Computed values

Ti6PtTe2 in P-62m
functional: PBEsol
stiffness matrix element C33: 190.8 GPa
stiffness matrix element C44: 62.99 GPa
Poisson's ratio ν_H in the Hill approximation: 0.315
longitudinal wave velocity of the polycrystalline aggregate: 5.251 km s⁻¹
isotropic aggregate V_S: 2.730 km s⁻¹
Θ_D (elastic): 349.8 K

La3RhSe2 in I4/mmm
functional: PBEsol
stiffness matrix element C33: 163.5 GPa
stiffness matrix element C44: 25.16 GPa
Poisson's ratio ν_H in the Hill approximation: 0.309
longitudinal wave velocity of the polycrystalline aggregate: 4.033 km s⁻¹
isotropic aggregate V_S: 2.119 km s⁻¹
Θ_D (elastic): 235.5 K

Zr2TiNbN4 in P-6m2
functional: PBEsol
stiffness matrix element C33: 581.8 GPa
stiffness matrix element C44: 116.1 GPa
Poisson's ratio ν_H in the Hill approximation: 0.272
longitudinal wave velocity of the polycrystalline aggregate: 8.197 km s⁻¹
isotropic aggregate V_S: 4.588 km s⁻¹
Θ_D (elastic): 687.7 K

TiNb4Ge3 in I4/mcm
functional: PBEsol
stiffness matrix element C33: 310.1 GPa
stiffness matrix element C44: 72.26 GPa
Poisson's ratio ν_H in the Hill approximation: 0.281
longitudinal wave velocity of the polycrystalline aggregate: 6.172 km s⁻¹
isotropic aggregate V_S: 3.404 km s⁻¹
Θ_D (elastic): 447.7 K